Simulation summary

A V_Au^0 center in NiAu3As8 (nickel gold arsenide) (space group R-3, #148) (24-atom cell, from the pure elements) was studied in DFT (PBEsol), where its energy of formation equals 1.46 eV.

Within SOGGA, a V_P^0 center (next to 3 Pt) in La2PtPdP2 (lanthanum platinum palladium phosphide) (space group P-6m2, #187) (24-atom cell, from the pure elements) (remark: doubtful: it includes the strain energy of another functional's geometry) is found to have an energy of formation of 3.50 eV.

A Ga_Pt^0 center in intermetallic ScPtGa (space group P-6m2, #187) (36-atom cell, from the pure elements) was studied in r2SCAN meta-GGA, where its energy of formation equals 0.80 eV.

A neutral C interstitial in Si6C5Ge (space group C222) (72-atom cell, from the pure elements) was studied in HSE06 hybrid DFT (remark: doubtful: it includes the strain energy of another functional's geometry), where its energy of formation equals 4.27 eV.

Within optPBE-vdW, a Ge_i^0 center in Sn2Ge3 (tin germanide) (space group I4_1, #80) (30-atom cell, Sn-rich) (remark: doubtful: it includes the strain energy of another functional's geometry) is found to have an energy of formation of 2.83 eV.

Within r2SCAN meta-GGA, a V_O^0 center (site 5 of 5) in TaNbO5 (tantalum niobium oxide) (space group Cc, #9) (28-atom cell, from the pure elements) is found to have an energy of formation of 4.90 eV.

A neutral As vacancy (site 5 of 6) in GaAlAs2 (space group P3m1) (48-atom cell, from the pure elements) was studied in r2SCAN+D3(BJ)-ATM (remark: doubtful: it includes the strain energy of another functional's geometry), where its energy of formation equals 4.50 eV.

A V_O^0 center (site 1 of 2) in Ba2CuBiO6 (barium copper bismuth oxide) (space group I4/mmm, #139) (40-atom cell, from the pure elements) was studied in MACE-MPA-0 (machine-learned potential) (remark: doubtful: it relaxed to a cell whose proportions differ from the given one's by over 8%), where its energy of formation equals 0.33 eV.

Within HSE06 hybrid DFT, a V_N^0 center (next to 1 Al and 3 Sc) in Sc2Ga3Al3N8 (scandium gallium aluminum nitride) (space group Pm, #6) (32-atom cell, from the pure elements) (remark: doubtful: it includes the strain energy of another functional's geometry) is found to have an energy of formation of 4.64 eV.

Within SCAN+rVV10, a Pt_Sn^0 center in intermetallic Pt9InSn2 (space group P4/mmm, #123) (24-atom cell, from the pure elements) (remark: doubtful: it includes the strain energy of another functional's geometry) is found to have an energy of formation of 2.39 eV.

A V_Mg^0 center in BaMg2S3 (barium magnesium sulfide) (space group Immm, #71) (30-atom cell, from the pure elements) was studied in DFT (PBEsol) (remark: doubtful), where its energy of formation equals 5.37 eV.

A neutral Mg-on-Y antisite in Mg3Y3IrPt2 (space group P31m) (27-atom cell, from the pure elements) was studied in r2SCAN meta-GGA, where its energy of formation equals 0.97 eV.

A neutral Te vacancy (site 1 of 5) in CdHg5SeTe5 (space group P1) (24-atom cell, from the pure elements) was studied in PET-OMAD-S (machine-learned potential), where its energy of formation equals 1.42 eV.

A V_N^0 center (2-fold site) in BaN3Cl (space group P2_1/m, #11) (30-atom cell, from the pure elements) was studied in DFT (PBEsol), where its energy of formation equals 0.96 eV.

Within PET-OMat-S (machine-learned potential), a neutral Co vacancy (site 1 of 4) in TaNb3Co8 (space group P3m1) (36-atom cell, from the pure elements) is found to have an energy of formation of 1.96 eV.

A V_Mo^0 center (next to 3 C and 3 N) in TiMo3C2N2 (space group P-6m2, #187) (32-atom cell, from the pure elements) was studied in DFT-LDA (remark: doubtful: it includes the strain energy of another functional's geometry), where its energy of formation equals 3.52 eV.

A neutral Pd vacancy in Pd2Te3 (space group R-3m) (35-atom cell, Te-rich) was studied in PET-OMat-S (machine-learned potential), where its energy of formation equals 0.06 eV.

A S_i^0 center in CdZn4SSe4 (space group I-4m2, #119) (30-atom cell, from the pure elements) was studied in DFT (PBEsol), where its energy of formation equals 1.35 eV.

A neutral Sc vacancy in Sc2ZrPd (space group P4/mmm) (32-atom cell, from the pure elements) was studied in PET-OMAD-S (machine-learned potential), where its energy of formation equals 2.26 eV.

A Ru_Nb^0 center in intermetallic Nb2Ru2Au (space group P4/mbm, #127) (30-atom cell, from the pure elements) was studied in PET-OMat-S (machine-learned potential), where its energy of formation equals 1.25 eV.

Within DFT (PBEsol), an O_i^0 center in Y3ScIn4N8 (yttrium scandium indium nitride) (space group Cm, #8) (32-atom cell, from the pure elements) is found to have an energy of formation of -0.08 eV.

Within r2SCAN+D3(BJ), a V_S^0 center in In4Se3S (space group Pm, #6) (32-atom cell, from the pure elements) is found to have an energy of formation of 2.83 eV.

Within DFT-LDA, an O_i^0 center in KMnF4 (potassium manganese fluoride) (space group P2_1/c, #14) (24-atom cell, from the pure elements) (remark: doubtful: it includes the strain energy of another functional's geometry) is found to have an energy of formation of 1.74 eV.

A Cd_i^0 center in Cd2OS (space group P3m1, #156) (36-atom cell, from the pure elements) was studied in r2SCAN meta-GGA (remark: doubtful), where its energy of formation equals 1.12 eV.

A neutral Sn-on-Pt antisite (site 3 of 3) in Sr2Pt4Ga3Sn (space group P-4m2) (30-atom cell, from the pure elements) was studied in MACE-MPA-0 (machine-learned potential), where its energy of formation equals 1.59 eV.

Within DFT (PBEsol), a neutral In vacancy (site 1 of 4) in ScIn4GaN6 (space group Cm) (36-atom cell, from the pure elements) is found to have an energy of formation of 6.49 eV.

Within HSE06 hybrid DFT, a neutral H interstitial in Pd2InO4 (space group I41/a) (28-atom cell, from the pure elements) (remark: doubtful: it includes the strain energy of another functional's geometry) is found to have an energy of formation of -1.23 eV.

A V_Hf^0 center (3-fold site) in Hf3AlC2 MAX phase (36-atom cell, from the pure elements) was studied in r2SCAN+rVV10 (remark: doubtful: it includes the strain energy of another functional's geometry), where its energy of formation equals 5.78 eV.

A neutral Au vacancy (site 2 of 2) in AuBiO2 (space group C2/m) (32-atom cell, from the pure elements) was studied in SevenNet-l3i5 (machine-learned potential), where its energy of formation equals -0.50 eV.

A H_i^0 center in intermetallic Mg2FeGa3 (space group P6_3/mmc, #194) (36-atom cell, from the pure elements) was studied in r2SCAN+rVV10 (remark: doubtful: it includes the strain energy of another functional's geometry), where its energy of formation equals 0.25 eV.

Within r2SCAN+rVV10, a S_i^0 center in Pd3AgS4 (palladium silver sulfide) (space group P4_2/m, #84) (32-atom cell, from the pure elements) is found to have an energy of formation of 1.31 eV.

Within MACE-MPA-0 (machine-learned potential), a B_i^0 center in TaNiP (tantalum nickel phosphide) (space group Pnma, #62) (24-atom cell, from the pure elements) is found to have an energy of formation of 2.21 eV.